First-principles data

scalar-relativistic PBE0 gives the Mg–Sb pair (neutral atoms, isolated) (lowest electronic state found, head-on collision, by centre-of-mass energy) (remark: not checked against measurements) a distance of closest approach (at 1 eV) of 2.121 Å, a distance of closest approach (at 3 eV) of 1.931 Å, a distance of closest approach (at 10 eV) of 1.639 Å, a distance of closest approach (at 30 eV) of 1.320 Å, a distance of closest approach (at 100 eV) of 1.013 Å and a distance of closest approach (at 300 eV) of 0.775 Å.
scalar-relativistic ωB97M-V predicts that an isolated pair of neutral As and Mo atoms (lowest electronic state found, head-on collision, by centre-of-mass energy) (remark: not checked against measurements) has a distance of closest approach (at 1 eV) of 1.817 Å, a distance of closest approach (at 3 eV) of 1.736 Å, a distance of closest approach (at 10 eV) of 1.583 Å, a distance of closest approach (at 30 eV) of 1.379 Å, a distance of closest approach (at 100 eV) of 1.109 Å and a distance of closest approach (at 300 eV) of 0.859 Å.
scalar-relativistic MP2 gives the Sc–La pair (neutral atoms, isolated) (lowest electronic state found, head-on collision, by centre-of-mass energy) (remark: not checked against measurements; less sure, as one determinant describes the pair poorly) a distance of closest approach (at 30 eV) of 1.436 Å.
scalar-relativistic CCSD(T) predicts that the C–V pair (neutral atoms, isolated) (lowest electronic state found, head-on collision, by centre-of-mass energy) (remark: not checked against measurements) has a distance of closest approach (at 1000 eV) of 0.3285 Å and a distance of closest approach (at 3000 eV) of 0.201 Å.
scalar-relativistic MP2 predicts that the Ni–Ba pair (neutral atoms, isolated) (lowest electronic state found, head-on collision, by centre-of-mass energy) (remark: not checked against measurements) has a distance of closest approach (at 30 eV) of 1.316 Å, a distance of closest approach (at 100 eV) of 1.078 Å, a distance of closest approach (at 300 eV) of 0.865 Å, a distance of closest approach (at 1000 eV) of 0.636 Å and a distance of closest approach (at 3000 eV) of 0.4557 Å.
scalar-relativistic CCSD(T) gives an isolated pair of neutral Br and Zr atoms (lowest electronic state found, head-on collision, by centre-of-mass energy) (remark: not checked against measurements) a distance of closest approach (at 10 eV) of 1.652 Å, a distance of closest approach (at 30 eV) of 1.438 Å, a distance of closest approach (at 100 eV) of 1.149 Å, a distance of closest approach (at 300 eV) of 0.879 Å, a distance of closest approach (at 1000 eV) of 0.628 Å and a distance of closest approach (at 3000 eV) of 0.4496 Å.
scalar-relativistic r2SCAN gives the H–Ne pair (neutral atoms, isolated) (lowest electronic state found, head-on collision, by centre-of-mass energy) (remark: not checked against measurements) a distance of closest approach (at 1000 eV) of 0.0886 Å.
scalar-relativistic r2SCAN predicts that the Si–Nb pair (neutral atoms, isolated) (lowest electronic state found, head-on collision, by centre-of-mass energy) (remark: not checked against measurements) has a distance of closest approach (at 1000 eV) of 0.519 Å and a distance of closest approach (at 3000 eV) of 0.3458 Å.
scalar-relativistic LDA predicts that the Ne–Rh pair (neutral atoms, isolated) (lowest electronic state found, head-on collision, by centre-of-mass energy) (remark: not checked against measurements) has a distance of closest approach (at 1000 eV) of 0.4806 Å and a distance of closest approach (at 3000 eV) of 0.315 Å.
scalar-relativistic r2SCAN predicts that the Ca–Sr pair (neutral atoms, isolated) (lowest electronic state found, head-on collision, by centre-of-mass energy) (remark: not checked against measurements) has a distance of closest approach (at 1000 eV) of 0.555 Å and a distance of closest approach (at 3000 eV) of 0.3816 Å.
scalar-relativistic PBE0 predicts that an isolated pair of neutral Cl and Zr atoms (lowest electronic state found, head-on collision, by centre-of-mass energy) (remark: not checked against measurements) has a distance of closest approach (at 1 eV) of 1.724 Å, a distance of closest approach (at 3 eV) of 1.665 Å, a distance of closest approach (at 10 eV) of 1.527 Å, a distance of closest approach (at 30 eV) of 1.323 Å, a distance of closest approach (at 100 eV) of 1.046 Å and a distance of closest approach (at 300 eV) of 0.794 Å.
scalar-relativistic Hartree-Fock predicts that an isolated pair of neutral Ar and Co atoms (lowest electronic state found, head-on collision, by centre-of-mass energy) (remark: not checked against measurements) has a distance of closest approach (at 1000 eV) of 0.4893 Å and a distance of closest approach (at 3000 eV) of 0.3273 Å.
scalar-relativistic r2SCAN gives the B–Os pair (neutral atoms, isolated) (lowest electronic state found, head-on collision, by centre-of-mass energy) (remark: not checked against measurements) a distance of closest approach (at 1000 eV) of 0.4184 Å and a distance of closest approach (at 3000 eV) of 0.2738 Å.
scalar-relativistic r2SCAN gives the K–Mo pair (neutral atoms, isolated) (lowest electronic state found, head-on collision, by centre-of-mass energy) (remark: not checked against measurements) a distance of closest approach (at 1000 eV) of 0.565 Å and a distance of closest approach (at 3000 eV) of 0.3862 Å.
scalar-relativistic Hartree-Fock predicts that an isolated pair of neutral V and Tl atoms (lowest electronic state found, head-on collision, by centre-of-mass energy) (remark: not checked against measurements) has a distance of closest approach (at 300 eV) of 0.890 Å, a distance of closest approach (at 1000 eV) of 0.652 Å and a distance of closest approach (at 3000 eV) of 0.4665 Å.
scalar-relativistic MP2 predicts that the P–Sn pair (neutral atoms, isolated) (lowest electronic state found, head-on collision, by centre-of-mass energy) (remark: not checked against measurements) has a distance of closest approach (at 1 eV) of 1.786 Å, a distance of closest approach (at 3 eV) of 1.707 Å, a distance of closest approach (at 10 eV) of 1.547 Å, a distance of closest approach (at 30 eV) of 1.323 Å, a distance of closest approach (at 100 eV) of 1.036 Å and a distance of closest approach (at 300 eV) of 0.800 Å.
scalar-relativistic MP2 gives an isolated pair of neutral Cl and K atoms (lowest electronic state found, head-on collision, by centre-of-mass energy) (remark: not checked against measurements) a distance of closest approach (at 1 eV) of 1.852 Å, a distance of closest approach (at 3 eV) of 1.768 Å, a distance of closest approach (at 10 eV) of 1.575 Å, a distance of closest approach (at 30 eV) of 1.284 Å, a distance of closest approach (at 100 eV) of 0.968 Å and a distance of closest approach (at 300 eV) of 0.710 Å.
scalar-relativistic MP2 gives the P–Ni pair (neutral atoms, isolated) (lowest electronic state found, head-on collision, by centre-of-mass energy) (remark: not checked against measurements) a distance of closest approach (at 30 eV) of 1.100 Å, a distance of closest approach (at 100 eV) of 0.874 Å, a distance of closest approach (at 300 eV) of 0.681 Å, a distance of closest approach (at 1000 eV) of 0.4659 Å and a distance of closest approach (at 3000 eV) of 0.3117 Å.
scalar-relativistic MP2 predicts that the Sn–Pt pair (neutral atoms, isolated) (lowest electronic state found, head-on collision, by centre-of-mass energy) (remark: not checked against measurements; lacks spin-orbit coupling, which matters here) has a distance of closest approach (at 1 eV) of 1.844 Å, a distance of closest approach (at 3 eV) of 1.795 Å, a distance of closest approach (at 10 eV) of 1.678 Å, a distance of closest approach (at 30 eV) of 1.506 Å, a distance of closest approach (at 100 eV) of 1.259 Å and a distance of closest approach (at 300 eV) of 1.010 Å.
scalar-relativistic MP2 gives the Pd–Lu pair (neutral atoms, isolated) (lowest electronic state found, head-on collision, by centre-of-mass energy) (remark: not checked against measurements) a distance of closest approach (at 1 eV) of 1.759 Å, a distance of closest approach (at 3 eV) of 1.698 Å, a distance of closest approach (at 10 eV) of 1.568 Å, a distance of closest approach (at 30 eV) of 1.389 Å, a distance of closest approach (at 100 eV) of 1.154 Å and a distance of closest approach (at 300 eV) of 0.938 Å.
scalar-relativistic ωB97M-V gives an isolated pair of neutral Hg and Tl atoms (lowest electronic state found, head-on collision, by centre-of-mass energy) (remark: not checked against measurements) a distance of closest approach (at 300 eV) of 1.070 Å, a distance of closest approach (at 1000 eV) of 0.809 Å and a distance of closest approach (at 3000 eV) of 0.605 Å.
scalar-relativistic Hartree-Fock gives the Na–P pair (neutral atoms, isolated) (lowest electronic state found, head-on collision, by centre-of-mass energy) (remark: not checked against measurements) a distance of closest approach (at 1 eV) of 2.104 Å, a distance of closest approach (at 3 eV) of 1.851 Å, a distance of closest approach (at 10 eV) of 1.473 Å, a distance of closest approach (at 30 eV) of 1.093 Å, a distance of closest approach (at 100 eV) of 0.798 Å and a distance of closest approach (at 300 eV) of 0.588 Å.
scalar-relativistic Hartree-Fock predicts that the Li–Tc pair (neutral atoms, isolated) (lowest electronic state found, head-on collision, by centre-of-mass energy) (remark: not checked against measurements) has a distance of closest approach (at 1 eV) of 2.162 Å, a distance of closest approach (at 3 eV) of 1.723 Å, a distance of closest approach (at 10 eV) of 1.281 Å, a distance of closest approach (at 30 eV) of 0.983 Å, a distance of closest approach (at 100 eV) of 0.713 Å and a distance of closest approach (at 300 eV) of 0.502 Å.
scalar-relativistic CCSD(T) predicts that an isolated pair of neutral Cd and Te atoms (lowest electronic state found, head-on collision, by centre-of-mass energy) (remark: not checked against measurements; less sure, as one determinant describes the pair poorly) has a distance of closest approach (at 300 eV) of 0.992 Å and a distance of closest approach (at 1000 eV) of 0.728 Å.